Simulation summary

Crystal  Symmetry  Case  Functional  Result
tetragonal Mo₄Nb(100) slab  #87  slab thickness = 7.1 Å  SCAN+rVV10  DOS near EF (about ±0.2 eV) 0.991 states/eV per atom
rhombohedral CuNi(10-11) slab  #166  slab thickness = 6.4 Å  r2SCAN  DOS near EF (about ±0.2 eV) 0.678 states/eV per atom; electron spin polarization in an energy window around EF -51.74 %; largest atomic spin magnetic moment 0.820 μB